formula	space group	theory	incompressibility [GPa]
Ta₂Nb₂AsP₃	#5	PET-MAD-S 1.6 (machine-learned potential)	168